| compound | space group | theory | lattice constant a [Å] | lattice constant c [Å] | density [g/cm³] | mean distance to the nearest neighbour [Å] | shortest distance from Co to its first shell of neighbours [Å] | longest distance from Co to its first shell of neighbours [Å] |
|---|---|---|---|---|---|---|---|---|
| Al1 C1 Co2 Fe1 | P4/mmm | DFT (r2SCAN) | 3.759 | 3.725 | 6.710 | 2.026 | 1.880 | 1.880 |